Computed values

Q: What does r2SCAN+SOC give for the (110) surface plane of Sc₅As₄S in I4/m (film thickness 12.0 Å)?
A: The work function is 3.90 eV.